DFT results

Q: What does DFT-PBEsol give for MnFe2Co3Ni4 (Pmm2) (remark: doubtful)?
A: The calculated band gap is 0.00 eV.

Task: estimate the DFT-PBEsol result for Rh2Sb (Pnma, #62).
Answer: calculated band gap 0.00 eV

Task: estimate the HSEsol result for the (100) surface of SrNiGe2 (Cmmm) (8.3 Å film).
Answer: calculated band gap 0.00 eV

Task: estimate the HISS result for W3GeSi5 (I4mm).
Answer: calculated band gap 0.00 eV

Q: What does DFT-PBEsol give for the (010) surface of TiCo6Al5 (Cmmm) (18.1 Å film)?
A: The calculated band gap is 0.00 eV.

Q: What does DFT-HSE06 give for the (001) surface of RbZnI3 (C2/m) (17.5 Å film)?
A: The calculated band gap is 4.34 eV.

Q: What does DFT-PBEsol give for Tl2MnBr4Cl2 (I4/mmm, #139)?
A: The calculated band gap is 0.45 eV.

Task: estimate the v2-sregTM result for ordered Rb0.5K0.5N3 (I422, #97).
Answer: calculated band gap 4.29 eV